Na2LiVO4 (P-1) / DFT (r2SCAN) / atomic volume: 13.5 Å³/atom